Computed values

wurtzite AlN (space group P63mc), H on N's site, charge -1, 1 unpaired electron, H relaxed off the site, like an interstitial beside a vacancy; DFT (PBEsol) (remark: from a small supercell, whose images affect the defect strongly); distance from H to Al (the 4th to 5th nearest Al among the neighbors of H and of its starting site): 2.40 Å; stretching force constant between H and Al (the 4th to 5th nearest Al among the neighbors of H and of its starting site): -1.0 eV/Å²; distance from H to N (the 3rd to 4th nearest N among the neighbors of H and of its starting site): 2.46 Å; stretching force constant between H and N (the 3rd to 4th nearest N among the neighbors of H and of its starting site): 2.3 eV/Å²; distance from H to Al (the 6th nearest Al among the neighbors of H and of its starting site): 3.19 Å; stretching force constant between H and Al (the 6th nearest Al among the neighbors of H and of its starting site): -0.1 eV/Å²
a free-standing (100) film of 6 cation layers cut from monoclinic (P21/c) Hf0.5Zr0.5O2, Hf and Zr in alternate planes, at +1.5% biaxial strain, bare; r2SCAN+rVV10 (remark: not checked against measurements; the k-mesh can miss a band edge); electron affinity (from the bulk band edge, mean of both faces): 3.67 eV